The (110) surface plane of Al5NiCo2Ir2 in P2/m, #10 (10.6 Å slab) was studied in PBEsol, where its density of electronic states g(E) within roughly 0.2 eV on either side of the Fermi level equals 0.559 states/eV per atom. The (11-20) surface plane of IrMn2N in P-6m2, #187 (4.0 Å slab) was studied in PBEsol (remark: doubtful: the cell isn't fully relaxed), where its work function equals 4.6 eV.